First-principles data

the gas-phase dissociation AlCl3(thf) → AlCl2(thf) + Cl, thf: tetrahydrofuran
functional: B2GP-PLYP-D3(BJ)//ωB97X-D3(BJ)
remark: not checked against measurements
bond dissociation energy at 0 K: 5.35 eV

reaction Mo(CO)(N<sub>2</sub>)(g) → Mo(CO)(g) + N<sub>2</sub>(g)
functional: CCSD(T)//ωB97X-D3(BJ)
remark: not checked against measurements; a ground state's spin is unsure
bond dissociation energy at 0 K: 0.71 eV